Calculated properties

crystal; space group; system; theory; remark; conduction-band effective mass [m₀]
SnSe; #11; atomically thin sheet, 1 layer; rVV10; doubtful: the cells may differ in a second way, such as a distortion that only some of them made, so their differences needn't come from the stated change; 0.11
Ag2InBS4; I-4; -; r2SCAN; -; 0.20
rutile HfO2; -; -; PBEsol; -; 0.72
YSc2H3I6; #8; -; HSE06+D3(BJ); doubtful; 0.95